Calculated properties

Calculations on co-substituted layered hexagonal Al0.67Sc0.33N (no buckling allowed) with Mg at a cation fraction of 8.33% and O at an anion fraction of 8.33% (0 GPa, Al28Sc16Mg4N44O4 quasirandom supercell, single configuration) with r2SCAN+rVV10 (remark: the same calculation in HSE06 missed its lab check) yield a theoretical band gap (counting any defect levels) of 2.07 eV.
Calculations on Hacac/Mo(321) (Hacac: acetylacetone (enol)) with rev-vdW-DF2 yield a minimum bond length from adsorbed-species carbon to surface molybdenum of 2.31 Å, a minimum bond length from adsorbed-species oxygen to surface molybdenum of 2.11 Å, a longest C-C bond length in the adsorbate of 1.50 Å and a maximum C-O bond length within the adsorbate of 1.48 Å.
With r2SCAN meta-GGA, we obtain for a N interstitial defect (N_i) in RuAl (ruthenium monoaluminide) (No. 221) (ground-state configuration, N adjacent to 2 Al and 4 Ru) (remark: rough, from a coarse k-mesh) a V_rel of 7.2 Å^3.
Calculations on the reaction HfCl4 → HfCl3* + Cl* at a full inhibitor layer of benzaldehyde (bound by benzaldehyde → C7H5O* + ½ H2; 2.5 per nm²) on pristine Ru(0001) (1.57 nm² supercell) with r2SCAN+rVV10 (remark: the inhibitors move aside, over an unknown barrier) yield a Bader net atomic charge of the reacting Ru at the saddle point of 0.21 e, a Bader net atomic charge of the reacting Hf at the saddle point of 2.44 e and a Bader net atomic charge of the reacting Cl at the saddle point of -0.52 e.
Calculations on WS2 (2H polytype, P63/mmc) containing 7.7×10²⁰ P atoms per cm³ on 2.08% of its S lattice sites (bulk layered host at its undoped r2SCAN+rVV10 lattice constants, regularly spaced neutral dopants, without spin-orbit effects) with r2SCAN on r2SCAN+rVV10 geometries (remark: not checked against measurements) yield a doping-induced valence band edge shift (aligned at the host cores) of 0.099 eV, a spectral weight PKm(k) of the valence band edge state of 95 %, a phosphorus character of the valence band edge of 3.6 %, a ΔEC on doping (host-core aligned) of 0.026 eV, a spectral weight retained by the conduction band edge of 98 % and a P share of the CB edge of 0.2 %.
Calculations on the ligand transfer F* + SnCl4 → Cl* + SnFCl3, which hands Cl to a top Hf atom (originally bonded to 5 F and 1 O) on amorphous HfO2 with 6.7×10¹⁴ F atoms/cm² (1.19 nm² surface cell) with transition-state theory on HSE06-D3(BJ)//r2SCAN+rVV10 (remark: r2SCAN+rVV10 missed its lab check on barriers; a higher saddle may lie on the way; a lower path may exist; one patch of a glass that a learned potential made; the barrier may be largely the molecule's release from another site; the products lie above the transition state; the surface is metastable, as it has a lower form) yield a log10 of the gas-surface reaction rate per open site in s⁻¹ at 1 Torr and 250 °C, gas phase as the initial state of 2.3, a log10 of the gas-surface reaction rate per open site in s⁻¹ at 1 Torr and 350 °C, gas phase as the initial state of 1.9, a log10 of the rate constant (s⁻¹) from the adsorbed state at 150 °C of 1.0, a log10 of the rate constant (s⁻¹) from the adsorbed state at 250 °C of 3.1 and a log10 of the rate constant (s⁻¹) from the adsorbed state at 350 °C of 4.6.
Calculations on an F atom (bonded to Si of the surface) of reacted SiF4 (split into F3Si (on Si) and F (on Si)) on clean (100) surface of silicon with p(2×2) ordering of buckled dimers (adsorption density 0.85 nm⁻²) with HSE06 ΔSCF on r2SCAN+rVV10 geometries (remark: its lab check passed, but had no case like this; other products may be lower) yield an EB(F 1s) (adsorbate-free surface E_vac = 0, calibrated to one experimental line) of 690.39 eV.
With HISS, we obtain for an unsaturated bond on a Si atom bonded to three other Si atoms, close to the interface of HfO2 on Si(001) (0.6 Å into the Si from interface 1, the upper (001) face of Si against HfO2, total charge 0, reaction: Si• + H2 → Si-H + H) (remark: one path at one site in one model; the released atom ends up bonded, not free; the same calculation in HSE06 missed its lab check) a forward energy barrier of 1.10 eV, a back-reaction barrier, Eb,rev of 0.76 eV and an energy change of the reaction (products minus reactants) of 0.34 eV.
With LAK with a full core hole on r2SCAN geometries, we obtain for an O atom (of a hydroxyl; neighbours Ga at 2.02 Å (which has 6 O), In at 2.23 Å (5 O), In at 2.48 Å (5 O); H at 0.981 Å; 0.98 Å from the defect) at interstitial H (charge +1; as a hydroxyl; nearest metals In at 2.3 Å, Ga at 2.4 Å, In at 2.5 Å, Ga at 2.6 Å and Ga at 2.9 Å) in amorphous InGaZnO4 (1 eV broadening, energy scale calibrated to ZnO's measured peak) (remark: not checked against measurements; a learned potential made the glass) an oxygen K-edge photoabsorption cross section at peak 1 of 2 of 1.78 Mb and an absolute height of the 2nd of 2 peaks in the oxygen K-edge absorption spectrum of 1.09 Mb.
With DFT-LDA, we obtain for wz-GaN with Hf and compensating vacancies on 6.25% and 2.08% of the cation lattice sites, respectively (zero pressure, one Ga44Hf3N48 SQS, single-domain state) (remark: not checked against measurements) an elastic stiffness constant C11 of 331 GPa, an elastic stiffness constant C12 of 136 GPa, an elastic stiffness constant C13 of 103 GPa, an elastic stiffness constant C33 of 354 GPa and an elastic stiffness constant C44 of 86 GPa.
With binary-encounter-Bethe (BEB) theory on Hartree-Fock orbitals with an ωB97M-V threshold, we obtain for gaseous Rh(iPr-amd) (name: (N,N'-diisopropylacetamidinato)rhodium) (remark: not checked against measurements; Hartree-Fock's electronic state may differ from DFT's; a ground state's spin is unsure; spin-contaminated) an electron-impact TICS at 50 eV of 29.2 Å², an electron-impact TICS at 70 eV of 31.1 Å², an electron-impact TICS at 100 eV of 30.5 Å², an electron-impact TICS at 200 eV of 24.5 Å², an electron-impact TICS at 500 eV of 14.6 Å² and an electron-impact TICS at 1000 eV of 8.86 Å².
Calculations on randomly placed Al vacancies in NiAl (Pm-3m) (11.8 per 100 lattice sites, or 24% of the Al sites, atoms at rest, averaged over directions) with PBEsol + Kubo-Greenwood (remark: not checked against measurements; many defects may have changed form on relaxing; not fully relaxed) yield a residual resistivity ρ0 of 50.7 μΩ-cm and a concentration-normalised residual resistivity of the defects of 4.3 μΩ cm per % of sites.
With r2SCAN on HSE06 geometries, we obtain for Au at the Si position (AuSi) in α-quartz silicon(IV) oxide (charge 0, spin 1/2, about C1 symmetry, nucleus: O with 1 Si at 1.65 Å and 1 Au at 1.89 Å, 3.69 Å from the atom with the most spin) an integrated spin magnetization in the atom's Voronoi volume of 0.286 electrons.
Calculations on the reaction SiHN(C(CH3)(NCH(CH3)2))(CH(CH3)2)* → iPr-amd* + SiH* on Cu(111) (iPr-amd: N,N'-diisopropylacetamidinate) with RPBE//rev-vdW-DF2 (remark: not checked against measurements) yield a surface reaction energy ΔE, each adsorbate in its own cell of 0.60 eV.
With ωB97M-V//PBE0-D3(BJ), we obtain for the gas-phase reaction Al(CH3CH(CH2)CH3)2(acac) → AlH(CH3CH(CH2)CH3)(acac) + CH3C(CH2)CH3 (acac: acetylacetonate) (remark: this method missed its lab check on main-group barriers) a ΔH‡_298 (single step) of 201.7 kJ mol⁻¹.
With PBEsol (partly with r2SCAN force constants) + T-matrix and Boltzmann transport, we obtain for Zn at the Cd position (ZnCd) in cubic cadmium(II) telluride (zero net charge) (remark: the same calculation in r2SCAN missed its lab check; a lower structure may have been missed; this charge state may not be the stable one) a lattice thermal conductivity at room temperature for a defect concentration of 1 × 10¹⁷ cm⁻³ of 6.16 W/m·K, a lattice component of the thermal conductivity at room temperature with 1 × 10¹⁸ defects per cm³ of 6.15 W/m·K, a phonon thermal conductivity at room temperature and a defect density of 1 × 10¹⁹ cm⁻³ of 6.09 W/m·K, a κ_latt(300 K) at a defect concentration of 1×10²⁰ cm⁻³ of 5.61 W/m·K and a lattice thermal conductivity at room temperature for a defect concentration of 1 × 10²¹ cm⁻³ of 3.98 W/m·K.
Calculations on the Zr vacancy (VZr) in baddeleyite (zirconium(IV) oxide) (charge -1, spin 1/2, about C1 symmetry, nucleus: Zr with 7 O at 2.03 to 2.29 Å, 3.13 Å from the atom with the most spin) with HSE06 hybrid DFT (remark: the state is in doubt) yield a quadrupolar coupling constant of ⁹¹Zr of 21.5 MHz, a quadrupole asymmetry parameter of 0.87, an integrated spin magnetization in the atom's Voronoi volume of 0.001 electrons and a s contribution to the site's PAW-sphere spin magnetisation of -0.001 electrons.
With HSE06 hybrid DFT, we obtain for Ir2LaGe2 (No. 129) (r2SCAN lattice parameters and atomic positions) a ballistic conductance per unit area across the (001) plane of 0.177 ×10¹⁵ S/m², a ballistic conductance per unit area across the (100) plane of 0.545 ×10¹⁵ S/m², a ballistic conductance per unit area across the (110) plane of 0.530 ×10¹⁵ S/m², a ballistic conductance per unit area across the (101) plane of 0.515 ×10¹⁵ S/m² and a ballistic conductance per unit area across the (111) plane of 0.514 ×10¹⁵ S/m².
Calculations on the reaction N-H* + HfCl4 → N-HfCl3* + HCl at a full inhibitor layer of acetic acid (bound by AcOH + NH2* → C2H3O2* + NH3; 4.3 per nm²), less one molecule per cell, on amorphous Si3N4 with 4.3 NH2 and 4.3 NH per nm² (1.16 nm² cell, gas at 10 Pa) with transition-state theory on HSE06-D3(BJ)//r2SCAN+rVV10 (remark: not checked against measurements; its edge-sharing tetrahedra may be unusually reactive; one patch of a glass that a learned potential made; the slab has a lower form; with estimated vibrations) yield a log10(r_net / s⁻¹) per site at 150 °C, competing reactions neglected of -5.7, a log10(r_net / s⁻¹) per site at 250 °C, competing reactions neglected of -2.1 and a log10(r_net / s⁻¹) per site at 350 °C, competing reactions neglected of 0.3.
Calculations on (3-aminopropyl)triethoxysilane adsorbed on W(110), with half a layer of O in threefold hollows (2×1) (coverage 0.59 per nm², intact) with r2SCAN+rVV10 yield a surface deformation energy of 0.30 eV, a deformation energy of the adsorbate of 0.20 eV, an interaction energy of the strained adsorbate and surface in the distortion/interaction analysis of -2.74 eV and a nonlocal dispersion component of E_ads of -0.87 eV.
With RPBE//rev-vdW-DF2, we obtain for the splitting of CCHCHCHCHC* into CHCHCHC* and CHC* on the C54-TiSi2(111) surface with silicon as the outermost layer (remark: not checked against measurements; the surface itself rearranges) a surface reaction energy ΔE, each adsorbate in its own cell of 0.52 eV.
With HSE06 hybrid DFT, we obtain for Sb on Se's site in monoclinic As2Se3 (P21/c) (on the 4e site with 2 As neighbours at a mean 2.45 Å) (remark: a charge may not be stable; not checked against measurements) a highest stable charge q of 3 e.
Calculations on interstitial Na diffusion in cubic boron monoarsenide (path: the lowest for long-range travel, charge +1) with DFT (PBEsol) (remark: not checked against measurements) yield a minimum eigenvalue of ΔPij = Pij(saddle) − ⟨Pij(ground state)⟩, averaged over orientations, P being the elastic dipole tensor (positive for expansion) of -8.8 eV, a second-largest eigenvalue of the migration dipole tensor P_sad − ⟨Pgs⟩, ground state averaged over its orientations, positive sign for dilation of 8.6 eV and a highest principal value of the activation elastic dipole tensor (saddle point minus orientation-averaged ground state, positive for expansion) of 8.6 eV.
Calculations on butanal adsorbed on amorphous Al2O3 with 7.2 OH per 100 Å² of surface (1.11 nm² supercell) with r2SCAN+rVV10 (remark: not checked against measurements; includes a surface proton's move; one patch of a glass that a learned potential made; the slab has a lower form) yield a ΔE_ads for the molecularly adsorbed state (negative = stable) of -1.20 eV.
With r2SCAN-D4//ωB97X-D3(BJ), we obtain for the reactant complex of the gas-phase protolysis MoO2Br2 + HCOOH → MoO2(HCOO)Br + HBr (singlet) (remark: not checked against measurements) a relative enthalpy at 298 K (vs. separated reactants) of -47.0 kJ mol⁻¹.
With r2SCAN + T-matrix and Boltzmann transport, we obtain for H at the O position (HO) in B1 magnesium monoxide (+1 charge state, 1 × 10²⁰ defects per cm³, excluding phonon scattering by free carriers) (remark: this method missed its lab check on dopants that give free carriers; the defect's scattering is probably a little low) a phonon thermal conductivity at 200 K of 76.4 W/m·K, a phonon thermal conductivity at 400 K of 35.7 W/m·K and a phonon thermal conductivity at 600 K of 22.7 W/m·K.
Calculations on interstitial H near the interface of amorphous HfO2 on amorphous Al2O3 (2.3 Å into the amorphous HfO2 from interface 2, bonded to 1 O at charge +1, bonded to 2 Hf at charge -1) with HSE06 hybrid DFT (remark: one site in one model; the H stays a proton, with its electrons on the stack's own atoms) yield a spin-only total magnetic moment of the supercell, charge state 0 of 1 μ_B, a nearest-neighbor distance of the H atom, to O, charge state 0 of 0.970 Å, an intrinsic atomic orbital (IAO) partial charge of H in charge state 0 of 0.38 e and a highest Hirshfeld atomic spin density, on Hf, q = 0 of 0.61 μ_B.
Calculations on an O atom (bonded to 2 In, 1 Ga and 1 Zn; 2.78 Å from the defect) at interstitial H (charge -1; as a hydroxyl; nearest metals Zn at 2.5 Å, In at 2.7 Å, In at 2.7 Å, In at 2.9 Å and Ga at 3.1 Å) in amorphous In-Ga-Zn-O (In:Ga:Zn = 4:2:3) with HSE06 on r2SCAN geometries (remark: such values missed their lab check; a learned potential made the glass; it may ionize in a larger cell; metals trap two of the electrons, and in HSE06 such forms are almost never as stable as charge +1) yield a ¹⁷O QCC (C_Q) of -3.10 MHz.
Calculations on gaseous WBr5 (name: tungsten pentabromide) with binary-encounter-Bethe (BEB) theory on Hartree-Fock orbitals with an ωB97M-V threshold (remark: not checked against measurements; its ionization threshold is unsure; Hartree-Fock's electronic state may differ from DFT's) yield an electron collisional ionisation rate coefficient in a Maxwellian plasma with kT_e = 2 eV of 7.5e-16 m³/s, an electron collisional ionisation rate coefficient in a Maxwellian plasma with kT_e = 3 eV of 5.9e-15 m³/s, an electron collisional ionisation rate coefficient in a Maxwellian plasma with kT_e = 5 eV of 3.7e-14 m³/s and an electron collisional ionisation rate coefficient in a Maxwellian plasma with kT_e = 10 eV of 1.8e-13 m³/s.
Calculations on the gas-phase dissociative electron attachment e⁻ + (CH2SiCl2)2 → C2H4Cl3Si2⁻ (SMILES Cl[Si]1C[Si](Cl)(Cl)C1) + Cl (parent molecule: 1,1,3,3-tetrachloro-1,3-disilacyclobutane) with CCSD(T)//ωB97X-D3(BJ) (remark: not checked against measurements) yield a thermodynamic threshold energy at 0 K of 2.31 eV.
With ωB97M-V//PBE0-D3(BJ), we obtain for the gas-phase reaction GaCl3(PH3) → GaCl3 + PH3 (remark: this method missed its lab check) a bond dissociation enthalpy, ΔH_298 of 62.4 kJ mol⁻¹, a Gibbs free energy of reaction at 298 K and 1 bar of 22 kJ mol⁻¹, a Gibbs free energy of reaction at 500 K and 1 bar of -7 kJ mol⁻¹ and a Gibbs free energy of reaction at 700 K and 1 bar of -35 kJ mol⁻¹.
Calculations on gallium-doped 4H-SiC (P6_3mc) with [Ga_C] = 7.6×10²⁰ cm⁻³ (1.56% of that sublattice) (ordered array of neutral impurities on hexagonal (h) sites, 4 nearest-neighbor Si, pure host's r2SCAN lattice, local symmetry 3m, spin-orbit coupling neglected) with HSE06 on r2SCAN geometries (remark: not checked against measurements; another form is close in energy, and other methods may prefer it) yield a theoretical mean energy of the lowest minority-spin Ga p level in the gap (above the valence band edge) of 0.90 eV, a theoretical bottom of the lowest minority-spin Ga p level in the gap (above the valence band edge) of 0.87 eV, a theoretical top of the lowest minority-spin Ga p level in the gap (above the valence band edge) of 0.91 eV, a filling of the lowest minority-spin Ga p level in the gap of 100 % and a share on Ga of the lowest minority-spin Ga p level in the gap of 30 %.